Crystal, Case, Theory, Remark, Isotropic ¹¹⁵In hyperfine coupling [MHz], Principal ¹¹⁵In hyperfine value (smallest in size) [MHz], Principal ¹¹⁵In hyperfine value (middle in size) [MHz], Principal ¹¹⁵In hyperfine value (largest in size) [MHz]
low-density amorphous InGaZnO₄ (5.24 g/cm³), "In atom (neighbours O at 2.13, 2.14, 2.15 and 2.33 Å; nearest metal Ga at 3.05 Å; 3.02 Å from the defect) with the most spin in its sphere at an O vacancy holding two H (charge +1; as one H on metal and a hydroxyl; the missing O was bonded to 1 In, 1 Ga and 1 Zn; nearest metals Ga at 1.7 Å, Zn at 2.0 Å, Zn at 2.9 Å, In at 3.0 Å and In at 3.6 Å)", LAK on r²SCAN geometries, not checked against measurements; a learned potential made the glass; the isotropic part lacks core polarization, 5057, 4984, 4993, 5193